Formula	Case	Functional	Remark	Quadrupole coupling C_Q of ¹⁷O [MHz]	Field-gradient asymmetry η
amorphous In-Ga-Zn-O (In:Ga:Zn = 3:1:2)	O atom (bonded to 3 In and 1 Zn; 3.29 Å from the defect) at interstitial H (charge +1; as a hydroxyl; nearest metals Zn at 2.5 Å, In at 2.5 Å, Zn at 2.7 Å, In at 2.8 Å and Ga at 3.5 Å)	r2SCAN meta-GGA	such values missed their lab check; a learned potential made the glass; includes a lasting rearrangement of the glass	2.87	0.37